Simulation summary

compound, symmetry, system, theory, remark, directionally averaged hole effective mass (harmonic mean) [m₀]
LiSbTe₂, "R3̄m, no. 166", -, vdW-DF-cx, -, 0.583
perovskite potassium zinc fluoride, "Pm3̄m, no. 221", -1.5% uniaxial strain along [001], r2SCAN, doubtful, 1.128